DFT results

a threefold-coordinated Si atom with one dangling bond and three O neighbours, near the interface between SiO₂ and Si₀.₅Ge₀.₅(001) strained to the Si lattice (3.6 Å into the amorphous SiO2 from interface 2, total charge 0, reaction: Si• + HCl → Si-Cl + H) was studied in RPBE (remark: one path at one site in one model; an end point may not be fully relaxed; not checked against measurements), where its forward barrier equals 0.28 eV, its reverse barrier equals 0.49 eV and its reaction energy (final less initial state) equals -0.21 eV.
Within LDA, the perovskite phase of NaTaO₃ (stress-free, space group Pnma, pseudocubic axes a ≤ b ≤ c) (remark: the same calculation in PBEsol on the r2SCAN+rVV10 structure missed its lab check) is found to have an optical permittivity along a of 5.32, an optical permittivity along b of 5.32 and an optical permittivity along c of 5.31.
Li₈Pb₃ (R3̄m) (r2SCAN structure) was studied in HSE, where its product ρλ of resistivity and mean free path (constant mean free path, along a) equals 20.1 ×10⁻¹⁶ Ω m², its product ρλ of resistivity and mean free path (constant mean free path, along c) equals 49.1 ×10⁻¹⁶ Ω m² and its product ρλ of resistivity and mean free path (constant mean free path, from the conductivity's mean over directions) equals 25.0 ×10⁻¹⁶ Ω m².
Within DD-PBE0 on r²SCAN geometries, an extra Ba atom in OSG (SiCOH) in which one quarter of the bridges are CH₂ (charge +2, Fermi level at mid-gap, mean over cells' lowest sites) (remark: not checked against measurements; the glass is a bond-switching model) is found to have a solution energy (against a free Ba atom) of -3.76 eV.
Within scalar-relativistic LDA, an isolated pair of neutral Ar and Hf atoms (lowest electronic state found, spin-unrestricted) (remark: unlike r2SCAN's) is found to have a net number of unpaired spins (1.5 Å apart) of 2.
A surface Al atom (bonded to 9 Al, and to W of the adsorbate; level with the adsorbate-free surface's top heavy atom; Al-Al 2.76 to 2.86 Å, Al-adsorbate W 2.55 Å) beside reacted WF6 (split into F5W (on Al) and F (on Al)) on bare Al(111) (coverage 0.91 per nm²) was studied in PBEsol ΔSCF on r²SCAN+rVV10 geometries (remark: its lab check passed, but had no case like this; other products may be lower), where its core-level Al 2p3/2 binding energy (from the Fermi level, calibrated to one measured line) equals 72.27 eV and its core-level Al 2p3/2 binding-energy shift (relative to the substrate's own line) equals -0.37 eV.
Within rev-vdW-DF2, a bilayer of WSSe (S-W-Se from the bottom) midway between AbA BcB and AbA CaC stacking (sites lettered from the bottom, anions in capitals) (remark: not checked against measurements) is found to have an electrostatic potential step (vacuum above minus below) of 1369.0 mV.
gaseous PI3⁺ (doublet, cation of: phosphorus triiodide) was studied in ωB97X-D3(BJ), where its P-I distance (center to ligand) equals 2.327 Å and its I-P-I angle equals 113 degrees.
Within r²SCAN, the point defect Ge_Y in cubic Y₂O₃ (charge -1, on the Y site with 6 O at 2.28 Å, atom: O with 3 Y at 2.15 to 2.26 Å, 2.9 Å from the defect) is found to have a Bader charge of O (ground state) of -1.42 e and a change in the Bader charge of O (from the perfect crystal) of 0.05 e.
AlMe3 adsorbed on fluorinated hexagonal La2O3(0001), with 15.0 F per nm² (coverage 0.83 per nm², intact) was studied in ωB97M-V//r²SCAN+rVV10 (remark: not checked against measurements; one of several forms of this termination; the surface is metastable, as it has a lower form), where its adsorption energy (against half a free Al2Me6 molecule) equals -0.95 eV.
Within r²SCAN+rVV10, a surface N atom (bonded to H and Si, and to Si of the adsorbate; donating an H bond to N; 0.1 Å below the adsorbate-free surface's top heavy atom) beside the adsorbed product of the step N-H* + SiCl4 → N-SiCl3* + HCl on β-Si3N4(0001) with 6.0 NH2 and 6.0 NH per nm² (coverage 0.67 per nm²) (remark: the product may have lower forms) is found to have a bond length N-H of 1.04 Å, a bond length N-Si of 1.74 Å, a bond length N-Si (to the adsorbate) of 1.66 Å and a hydrogen-bond length from H to its acceptor (donated to N) of 1.78 Å.
An O atom (bonded to 3 Ga; 3.79 Å from the defect) (the 2nd highest in coupling of 3 such) at interstitial H (charge -1; as a hydroxyl; nearest metals Ga at 2.4 Å, In at 2.4 Å, Ga at 2.6 Å, Ga at 2.7 Å and Ga at 3.3 Å) in amorphous In-Ga-Zn oxide (In:Ga:Zn = 1:4:1) was studied in LAK on r²SCAN geometries (remark: such values missed their lab check; a learned potential made the glass; metals trap two of the electrons, and in HSE06 such forms are almost never as stable as charge +1; includes a lasting rearrangement of the glass), where its quadrupole coupling C_Q of ¹⁷O equals 4.76 MHz.
Within r²SCAN+rVV10, the reaction MoCl5 → MoCl5* (between the inhibitors) at a full inhibitor layer of C6H6 (bound by C6H6 → C6H5* + ½ H2; 2.7 per nm²) on clean (110) facet of W (1.48 nm² cell) (remark: not checked against measurements; the adsorbed precursor is ionized, so this holds only at about one per cell; the inhibitors move aside, over an unknown barrier; the top may be a constrained point on the way into the layer) is found to have an activation barrier (from the adsorbed state) of 0.97 eV.
oxygen interstitial (O_i) in amorphous In-Zn oxide with In:Zn = 1:2 (at a site where it rests at charge 0 as a peroxide ion, with O bonded to Zn at 2.04 Å, Zn at 2.05 Å, Zn at 2.11 Å, and O bonded to Zn at 2.01 Å, Zn at 2.02 Å, Fermi level at the conduction band minimum, against ½O2) was studied in r²SCAN (remark: a learned potential made the glass; not checked against measurements, and a related check on crystals missed; one site in one model; in a larger cell the conduction band may take its electrons), where its formation energy (charge -2) equals 0.01 eV.
the protolytic ligand substitution of MoCl₅(g) with HN(CH₃)₂(g) that produces Mo(N(CH₃)₂)Cl₄(g) and releases HCl(g) was studied in transition-state theory with Eckart tunneling on PW6B95-D3(BJ)//ωB97X-D3(BJ) (remark: the same calculation in ωB97M-V missed its lab check on rates), where its log10 of the rate constant in cm³ molecule⁻¹ s⁻¹ (100 °C, high-pressure limit) equals -17.9, its log10 of the rate constant in cm³ molecule⁻¹ s⁻¹ (200 °C, high-pressure limit) equals -17.3, its log10 of the rate constant in cm³ molecule⁻¹ s⁻¹ (300 °C, high-pressure limit) equals -16.8 and its log10 of the rate constant in cm³ molecule⁻¹ s⁻¹ (400 °C, high-pressure limit) equals -16.5.
the gas-phase ion-pair formation e⁻ + NC4H8 → C4H7N⁺ (SMILES C1=NCCC1) + H⁻ + e⁻ (parent molecule: the neutral radical of the pyrrolidino ligand) was studied in PBE0-D3(BJ)//ωB97X-D3(BJ) (remark: not checked against measurements), where its thermochemical threshold energy at 0 K equals 9.77 eV.
gaseous Cu(NMe2)2 (name: bis(dimethylamido)copper) was studied in B2GP-PLYP-D3(BJ)//ωB97X-D3(BJ) (remark: not checked against measurements; the double hybrid and the other functionals disagree; a ground state's spin is unsure), where its adiabatic ionization energy equals 5.73 eV.
H atom elimination from RhHCl upon gas-phase electron capture to leave the RhCl⁻ anion was studied in CCSD(T)//ωB97X-D3(BJ) (remark: not checked against measurements), where its thermochemical threshold energy at 0 K equals 1.02 eV.
Within r²SCAN+rVV10 with PBEsol's Born charges and ε∞, rutile TiO2 with 1 Sr for Ti and 2 interstitial H in 8 formula units (lowest arrangement found, stress-free, space group Cm, the ideal rutile cell's axes a ≤ b, single domain at 0 K and fixed strain) (remark: this method missed its lab check; the rutile cell is partly reconstructed; functionals disagree on how polar it is; undoped rutile TiO2 comes out much too soft) is found to have a lowest principal static permittivity of 15.9, a middle principal static permittivity of 35.5 and a highest principal static permittivity of 73.0.
HfO₂ (Pca2₁) doped with Zr at 50% of the cation sublattice (stress-free, one quasi-random Hf16Zr16O64 cell, uniform polarization reversal with the polar and spacer layers swapping roles) was studied in r²SCAN+rVV10 (remark: not checked against measurements; another path to the same state is lower), where its switching barrier equals 98.9 meV per formula unit.
Within rev-vdW-DF2, one Ta atom on free-standing pristine monolayer 1H-TaS2 (remark: the same calculation in r2SCAN+rVV10 missed its lab check) is found to have a binding energy (at its deepest site, against the free atom, positive if bound) of 7.34 eV, an energy relative to the free atom (at the transition state for passing through) of -4.65 eV, an energy relative to bulk Ta (at its deepest site) of 0.92 eV and an energy relative to bulk Ta (at the transition state for passing through) of 3.61 eV.
the gas-phase dissociation Si(vinyl)4 → Si(vinyl)3 + C2H3 was studied in r²SCAN-D4//ωB97X-D3(BJ) (remark: not checked against measurements), where its bond dissociation energy at 0 K equals 3.62 eV.
Within LAK on r²SCAN geometries, a Zn atom (bonded to 5 O; 2.17 Å from the defect) at an O vacancy (charge +2; the missing O was bonded to 3 In and 1 Zn; nearest metals In at 1.8 Å, Zn at 2.2 Å, In at 2.4 Å, In at 2.6 Å and Zn at 3.3 Å) in a-InGaZnO₄ (cooling rate 270 K/ps) (remark: such values missed their lab check; a learned potential made the glass; includes a lasting rearrangement of the glass) is found to have a quadrupole coupling C_Q of ⁶⁷Zn of 19.3 MHz.
The point defect N_As in In₃AlAs₄ (P4̄3m) (an ordered alloy, in the growth that favours it most, with chemical potentials relative to the elements of -2.13 eV for N and 0 eV for As) was studied in r²SCAN+rVV10 with HSE06 band edges (remark: the defect may not keep this charge in a larger cell; not checked against measurements), where its formation energy with Fermi level at valence band top (charge -1) equals 5.10 eV.
Within r²SCAN + Kubo-Greenwood on PBEsol geometries, a random distribution of cobalt vacancies in CoSi (P2₁3) (6.2 per 100 lattice sites, or 12% of the Co sites, atoms at rest, averaged over directions) (remark: not checked against measurements; unreliable and perhaps mostly an artifact, as the method gives even the perfect crystal a sizable resistivity; the host has few or slow carriers, so it may be off severalfold) is found to have a residual resistivity of 365 μΩ cm and a residual resistivity per defect concentration of 58 μΩ cm per % of sites.
Within r²SCAN, polar orthorhombic (space group No. 29, Pca2_1) HfO₂ containing Mo on 6.25% of cation sites and compensating cation-site vacancies on 3.12% of cation sites (stress-free, one quasi-random Hf29Mo2O64 cell, single domain, axis 1 the long one and 3 along the polarization as counted from fluorite) (remark: not checked against measurements) is found to have a piezoelectric constant e33 of -1.92 C/m², a piezoelectric constant e31 of -3.46 C/m², a piezoelectric constant e32 of -2.32 C/m², a piezoelectric constant e15 of -0.48 C/m² and a piezoelectric constant e24 of 0.41 C/m².
a tetragonal WSi₂(112) slab with one atom of its terminating Si plane replaced by Br (Br relaxes off the site) was studied in r²SCAN+rVV10 on rescaled rev-vdW-DF2 geometries (remark: the same calculation in rev-vdW-DF2 missed its lab check on pure metals), where its substitution energy (Br taken from gaseous HBr minus ½ H2, Si returned to solid Si) equals -0.63 eV and its segregation energy (from the like site 4.4 Å deep, negative if this site is favored) equals -5.07 eV.
A Co atom (bonded to 7 C, and to 2 Ir of the surface) of intact adsorbed CoCp(CO)2 on Ir(111), with a quarter layer of O in fcc hollows (2×2) (coverage 0.98 per nm²) was studied in RPBE ΔSCF on r²SCAN+rVV10 geometries (remark: its lab check passed, but had no case like this; partly dissociated, with a bond stretched by over 18%; its calibration, in a metal, may not carry over; at best metastable, as a reacted form is lower; a bond of the surface opens; less sure for a transition metal in a compound), where its core-level Co 2p3/2 binding energy (from the Fermi level, calibrated to one measured line) equals 778.74 eV.
the gas-phase reaction WCp(CO)2(NO) → WCp(CO)(NO) + CO was studied in ωB97M-V//PBE0-D3(BJ) (remark: this method missed its lab check; a ground state's spin is unsure), where its bond dissociation enthalpy at 298 K equals 242.4 kJ/mol, its Gibbs energy of reaction at 298 K and 1 bar equals 195 kJ/mol, its Gibbs energy of reaction at 500 K and 1 bar equals 162 kJ/mol and its Gibbs energy of reaction at 700 K and 1 bar equals 129 kJ/mol.
the gas-phase reaction Ga(nPr)Cl2 → GaHCl2 + propene was studied in transition-state theory on PBE0-D3(BJ) (remark: not checked against measurements), where its log10 of the high-pressure rate constant in s⁻¹ (200 °C) equals -6.9, its log10 of the high-pressure rate constant in s⁻¹ (300 °C) equals -3.4 and its log10 of the high-pressure rate constant in s⁻¹ (400 °C) equals -1.0.
Within transition-state theory on ωB97M(2)//PBE0-D3(BJ), the gas-phase reaction Hf(OMe)4 + H2S → Hf(OMe)3(SH) + MeOH (remark: not checked against measurements; the saddle lies below the separated products; the barrier from the reactants' complex may be much higher) is found to have a log10 of the rate per molecule in s⁻¹ under 100 Pa of the co-reactant (200 °C) of 1.2, a log10 of the rate per molecule in s⁻¹ under 100 Pa of the co-reactant (300 °C) of 1.5 and a log10 of the rate per molecule in s⁻¹ under 100 Pa of the co-reactant (400 °C) of 1.8.
Within optB86b-vdW, bilayer InSe (parallel, AbbA BccB → AbbA CaaC sliding) (at -4% biaxial strain, sites lettered from the bottom, anions in capitals) (remark: not checked against measurements) is found to have a lattice constant (fixed at the lone layer's with this strain) of 3.861 Å, a change in the electrostatic potential step (vacuum above minus below) of 31.5 mV, a switchable 2D polarization (half the magnitude of the change in the vertical dipole per area) of 0.140 pC/m, a 2D elastic constant C11 of one layer of 67.5 N/m and a 2D elastic constant C12 of one layer of 23.2 N/m.